DFT results

optPBE-vdW gives Cu incorporated on the Co sublattice (site 1 of 2) in Mn4RuCo3 (Pmmm, No. 47) (1 out of 12) a density of states within about 0.4 eV of the Fermi level of 0.941 states/eV per atom, a spin polarisation near the Fermi level of 57.08 %, a net spin moment of the cell of 60.99 μB and a largest spin moment on one atom of 2.954 μB.
r²SCAN+SOC gives the LuPtSn (10-10) surface (P-62m, No. 189) (slab thickness = 6.4 Å) a work function of 3.61 eV.